First-principles data

Compound; Space group; System; Functional; Remark; Result
o-HfO2; Pca21; point defect Ti_Hf, total magnetization (μB): 1 for q = +1, 0 for q = 0; DFT-r2SCAN; "the same atoms are lower as another defect; one charge would lose its carrier to a band; from an extrapolated curve; such values missed their lab check"; "E(q = +1, R_eq of q = 0) − E(q = +1, R_eq of q = +1) 0.91 eV; electron–phonon coupling strength (Huang–Rhys factor) in charge state +1, from the geometry of charge state 0 28"
quartz (SiO2); P3221; point defect Ir_Si, total magnetization (μB): 2 for q = -1, 1 for q = -2; HISS; such values missed their lab check; "E(q = -1, R_eq of q = -2) − E(q = -1, R_eq of q = -1) 1.16 eV; electron–phonon coupling strength (Huang–Rhys factor) in charge state -1, from the geometry of charge state -2 34; effective phonon energy at charge -1, -1/-2 configuration coordinate 26 meV; E(q = -2, R_eq of q = -1) − E(q = -2, R_eq of q = -2) 1.24 eV; electron–phonon coupling strength (Huang–Rhys factor) in charge state -2, from the geometry of charge state -1 35; effective phonon energy at charge -2, -1/-2 configuration coordinate 28 meV"
4H-SiC; -; point defect Ir_i, total magnetization (μB): 0 for q = +3, 1 for q = +2; DFT-HSE06; "one charge is never the lowest (negative U); such values missed their lab check"; "E(q = +3, R_eq of q = +2) − E(q = +3, R_eq of q = +3) 0.52 eV; electron–phonon coupling strength (Huang–Rhys factor) in charge state +3, from the geometry of charge state +2 9.2; effective phonon energy at charge +3, +3/+2 configuration coordinate 50 meV; E(q = +2, R_eq of q = +3) − E(q = +2, R_eq of q = +2) 0.35 eV; electron–phonon coupling strength (Huang–Rhys factor) in charge state +2, from the geometry of charge state +3 7.2; effective phonon energy at charge +2, +3/+2 configuration coordinate 41 meV"
wurtzite AlN; -; point defect C_i, spin magnetic moments of 0 and 1 μB in charge states +2 and +1, respectively, metastable in charge state +2; DFT-HSE06; such values missed their lab check; "E(q = +2, R_eq of q = +1) − E(q = +2, R_eq of q = +2) 1.37 eV; E(q = +1, R_eq of q = +2) − E(q = +1, R_eq of q = +1) 1.49 eV"
β-Ga2O3; C2/m; interstitial Ga, net spin 0 μB at charge +3 and 1 μB at charge +2; DFT-r2SCAN; "one charge is never the lowest (negative U); such values missed their lab check"; "E(q = +3, R_eq of q = +2) − E(q = +3, R_eq of q = +3) 1.40 eV; electron–phonon coupling strength (Huang–Rhys factor) in charge state +3, from the geometry of charge state +2 37; effective phonon energy at charge +3, +3/+2 configuration coordinate 33 meV; effective phonon energy at charge +2, +3/+2 configuration coordinate 29 meV"
ordered Hf0.5Zr0.5O2; Pc; point defect Cu_Hf, spin magnetic moments of 3 and 4 μB in charge states +2 and +1, respectively, metastable in charge state +1; DD-r2SCAN; "the same atoms are lower as another defect; one charge is never the lowest (negative U); such values missed their lab check"; "E(q = +2, R_eq of q = +1) − E(q = +2, R_eq of q = +2) 1.18 eV; electron–phonon coupling strength (Huang–Rhys factor) in charge state +2, from the geometry of charge state +1 33; effective phonon energy at charge +2, +2/+1 configuration coordinate 30 meV; E(q = +1, R_eq of q = +2) − E(q = +1, R_eq of q = +1) 1.24 eV; electron–phonon coupling strength (Huang–Rhys factor) in charge state +1, from the geometry of charge state +2 39; effective phonon energy at charge +1, +2/+1 configuration coordinate 27 meV"
InGaZnO4; P2/m; (Hf_In–V_O) defect complex, ordered cation arrangement, In site coordinated by 6 O (mean bond 2.19 Å), O site coordinated by 1 Ga + 3 In (mean bond 2.15 Å), magnetization 1 μB in the +2 charge state and 0 μB in the +1 charge state, metastable geometry in the +1 charge state; DFT-HSE06; "one charge is never the lowest (negative U); the pair isn't bound at some charges; such values missed their lab check"; "E(q = +2, R_eq of q = +1) − E(q = +2, R_eq of q = +2) 1.09 eV; electron–phonon coupling strength (Huang–Rhys factor) in charge state +2, from the geometry of charge state +1 51; effective phonon energy at charge +2, +2/+1 configuration coordinate 17 meV; effective phonon energy at charge +1, +2/+1 configuration coordinate 19 meV; emission FWHM at 0 K for hole capture in charge state +1 0.45 eV"
wurtzite GaN; P63mc; point defect Ge_N, spin magnetic moments of 1 and 2 μB in charge states +4 and +3, respectively, metastable in charge state +4; DFT-r2SCAN; "it has rearranged away from the named sites; one charge is never the lowest (negative U); the same atoms are lower as another defect; the spin is unsure; a lower electronic state was found; one charge would lose its carrier to a band; such values missed their lab check"; "E(q = +4, R_eq of q = +3) − E(q = +4, R_eq of q = +4) 0.59 eV; E(q = +3, R_eq of q = +4) − E(q = +3, R_eq of q = +3) 1.79 eV"
zinc-blende Si0.5Ge0.5; F-43m; (V_Ge–F_i) defect complex, chemically ordered alloy, total spin moment of 0 μ_B in the +1 charge state and 1 μ_B in the 0 charge state; DFT-HSE06; "the same atoms are lower as another defect; one charge is never the lowest (negative U); such values missed their lab check"; "E(q = +1, R_eq of q = 0) − E(q = +1, R_eq of q = +1) 0.16 eV; electron–phonon coupling strength (Huang–Rhys factor) in charge state +1, from the geometry of charge state 0 10; effective phonon energy at charge +1, +1/0 configuration coordinate 16 meV; E(q = 0, R_eq of q = +1) − E(q = 0, R_eq of q = 0) 0.17 eV; electron–phonon coupling strength (Huang–Rhys factor) in charge state 0, from the geometry of charge state +1 11; effective phonon energy at charge 0, +1/0 configuration coordinate 16 meV"
diamond-cubic Ge; Fd-3m; Ga on Ge's site next to a vacancy of Ge, net spin 1 μB at charge -2 and 0 μB at charge -3; DFT-HSE06; "less sure for a partly filled level; depends on the cell's size; such values missed their lab check"; "E(q = -2, R_eq of q = -3) − E(q = -2, R_eq of q = -2) 0.04 eV; electron–phonon coupling strength (Huang–Rhys factor) in charge state -2, from the geometry of charge state -3 3.9; effective phonon energy at charge -2, -2/-3 configuration coordinate 11 meV; E(q = -3, R_eq of q = -2) − E(q = -3, R_eq of q = -3) 0.05 eV; electron–phonon coupling strength (Huang–Rhys factor) in charge state -3, from the geometry of charge state -2 4.4; effective phonon energy at charge -3, -2/-3 configuration coordinate 12 meV"
beta-Si3N4; -; point defect S_N, N sublattice position coordinated by 3 Si atoms, mean separation 1.73 Å, total spin magnetization 0 μB (charge state +1), 1 μB (charge state 0); HISS; "one charge is never the lowest (negative U); from an extrapolated curve; such values missed their lab check"; E(q = 0, R_eq of q = +1) − E(q = 0, R_eq of q = 0) 2.11 eV
diamond cubic Si; Fd-3m; (Sb_Si–Cl_i) defect complex, spin magnetic moments of 1 and 0 μB in charge states +1 and 0, respectively, metastable in charge state 0; DFT-r2SCAN; "one charge is never the lowest (negative U); the pair isn't bound at some charges; from an extrapolated curve; such values missed their lab check"; E(q = 0, R_eq of q = +1) − E(q = 0, R_eq of q = 0) 0.18 eV
sapphire (Al2O3); -; point defect Br_O, spin magnetic moments of 1 and 0 μB in charge states +2 and +1, respectively, metastable in charge state +2; HISS; "one charge is never the lowest (negative U); such values missed their lab check"; "E(q = +2, R_eq of q = +1) − E(q = +2, R_eq of q = +2) 1.31 eV; E(q = +1, R_eq of q = +2) − E(q = +1, R_eq of q = +1) 2.44 eV"
cubic In2O3; -; (V_O–H_i) defect complex, spin magnetic moments of 1 and 0 μB in charge states +2 and +1, respectively, metastable in charge state +2; DD-r2SCAN; "one charge is never the lowest (negative U); the pair isn't bound at some charges; from an extrapolated curve; such values missed their lab check"; "E(q = +2, R_eq of q = +1) − E(q = +2, R_eq of q = +2) 2.37 eV; E(q = +1, R_eq of q = +2) − E(q = +1, R_eq of q = +1) 1.81 eV"
C; Fd-3m; Cu on C's site, net spin 2 μB at charge -1 and 1 μB at charge -2; HISS; such values missed their lab check; "E(q = -1, R_eq of q = -2) − E(q = -1, R_eq of q = -1) 0.16 eV; electron–phonon coupling strength (Huang–Rhys factor) in charge state -1, from the geometry of charge state -2 3.2; effective phonon energy at charge -1, -1/-2 configuration coordinate 49 meV; E(q = -2, R_eq of q = -1) − E(q = -2, R_eq of q = -2) 0.16 eV; electron–phonon coupling strength (Huang–Rhys factor) in charge state -2, from the geometry of charge state -1 3.2; effective phonon energy at charge -2, -1/-2 configuration coordinate 52 meV"